Crystal & Symmetry & Method & Remark & Formation energy from the elements [eV atom⁻¹] \\
\hline
BiLa$_4$Sb & Cmcm, #63 & DFT (PBEsol) & doubtful: it includes the strain energy of another functional's geometry & -0.84 \\